abstraction reaction AlF3 + SiH3 → AlF2 + SiH3F in the gas phase / r2SCAN-D4//ωB97X-D3(BJ) / ΔH_r(T = 298 K) 21.0 kJ/mol